| Formula | Symmetry | Method | Remark | Result |
|---|---|---|---|---|
| ScIn2CrO6 | R3 | mBJ | doubtful | reciprocal of the direction-averaged inverse hole effective mass 3.944 m_e |
| AgAuAsPO4 | Pm | rev-vdW-DF2 | - | E_f -0.9 eV per atom |
| ordered Mg0.5Zn0.5Pb3S3Se | Imm2 | HSE06 | - | calculated bandgap 0.6 eV |
| ordered Ga0.2Al0.8P0.2As0.8 | Imm2 | HSE06 | - | V/N 22 Å³ per atom |